Formula & Symmetry & Case & Method & Result \\
\hline
SnCd2SiP4 & I-4 & lithium at the cadmium position (Li_Cd), 2c lattice site at (0, 0.5, 0.25) in reduced coordinates & r2SCAN with HSE06 band edges & (0/−) charge transition level above the VBM 0.03 eV; (0/−) charge transition level below the CBM 1.92 eV \\
Ga2ZnS4 & P-42m & sulfur on the gallium site (S_Ga) & r2SCAN with HSE06 band edges & (3+/2+) charge transition level above the VBM 0.29 eV; (3+/2+) charge transition level below the CBM 2.88 eV; (2+/+) charge transition level above the VBM 0.58 eV; (2+/+) charge transition level below the CBM 2.59 eV; (+/0) charge transition level above the VBM 0.93 eV; (+/0) charge transition level below the CBM 2.24 eV \\